First-principles data

| formula | case | functional | remark | energy of the transition state relative to the gas-phase reactant [eV] |
|---|---|---|---|---|
| decomposition of HCHO* to CH2* + O* over Rh(111) in the presence of coadsorbed cyclopentadienyl (Cp) at 1.9 nm⁻² | surface cell area 1.57 nm² | RPBE//rev-vdW-DF2 | any barrier to entering the layer is left out | 0.85 |
| reaction Ir(MeCp)(chd)* → Ir(cyclo[C(CH2)CHCHCHCH])(chd)* + H* on Ir(100) | chd: 1,3-cyclohexadiene | r2SCAN+rVV10//rev-vdW-DF2 | the same calculation in rev-vdW-DF2 missed its lab check | -4.48 |
| CH3CH2OH* → CH3CH2O* + H* on Mo(110) precovered with 2.7 CH2CHCH2/nm² | surface cell area 1.12 nm² | optB88-vdW//rev-vdW-DF2 | the same calculation in rev-vdW-DF2 missed its lab check on clean surfaces' barriers; any barrier to entering the layer is left out | -0.51 |